Computed values

mercury telluride (HgTe) (F-43m, cubic) | PET-OMat-S (machine-learned potential) | energy relative to the P3221 structure -46.46 meV/atom
NaCuO (P4/mmm, tetragonal) | r2SCAN+D3(BJ) | calculated band gap 0.73 eV